formula; case; method; remark; peak cross-section of the O K-edge absorption (1st of 2 peaks) [Mb]; peak cross-section of the O K-edge absorption (2nd of 2 peaks) [Mb]
a-InGaZnO₄ obtained at a quenching rate of 3 K ps⁻¹; O atom (neighbours Ga at 1.81 Å (which has 4 O), Zn at 1.97 Å (4 O), Zn at 2.04 Å (5 O)), defect-free, quenched sample 6, 1 eV broadening, energy scale calibrated to ZnO's measured peak; r2SCAN with a full core hole; "not checked against measurements; a learned potential made the glass"; 0.98; 0.62